Within r2SCAN+rVV10, isolated Cu(ads) at step B (triangular microfacet) of Au(111) is found to have a dNN(Au) at the step foot of 2.46 Å, a qB at the foot of the step of 0.35 e and a magnitude of the Hirshfeld spin moment at the step's foot of 0.00 Bohr magnetons.